{"formula": "HfCo₂Al₅", "sg": "I4/mmm, #139", "case": "Au_Co defect, 1-in-8 replacement", "xc": "HSE06 hybrid DFT", "density of states within about 0.4 eV of the Fermi energy [states/eV per atom]": 0.257}
{"formula": "mitrofanovite Pt₃Te₄", "case": "Ga_Pt defect (next to 3 Pt and 3 Te), 1-in-12 replacement", "xc": "HSE06 hybrid DFT", "remark": "doubtful: it includes the strain energy of another functional's geometry", "energy of substitution [eV]": 1.02}
{"formula": "Sr2IrCu3Ga4", "sg": "P-4m2", "xc": "DFT-LDA", "density of states within about 0.4 eV of the Fermi energy [states/eV per atom]": 0.494}
{"formula": "RbMgSbBr₆", "sg": "P312, #149", "xc": "PET-OMat-S (machine-learned potential)", "mean atomic volume [A^3/atom]": 38.6}
{"formula": "Pt3AgCu4", "sg": "Pmm2", "xc": "DFT-LDA", "density of states within about 0.4 eV of the Fermi energy [states/eV per atom]": 0.540}
{"formula": "(1 0 0)-oriented InAl₈ surface", "sg": "I4/mmm, #139", "case": "film thickness 13.2 Å", "xc": "HSE06 hybrid DFT", "remark": "doubtful: it includes the strain energy of another functional's geometry", "specific surface energy [J m⁻²]": 0.89}
{"formula": "ZrPt6Zn5", "sg": "C2/m", "case": "neutral Zn vacancy (site 2 of 3), 36-atom cell, from the pure elements", "xc": "PET-MAD-S 1.6 (machine-learned potential)", "E_f [eV]": 1.31}
{"formula": "Zr₂MoCu", "sg": "Fm3̄m, #225", "case": "Va_Mo⁰ defect, supercell of 32 atoms", "xc": "HSEsol", "density of states within about 0.4 eV of the Fermi energy [states/eV per atom]": 0.633}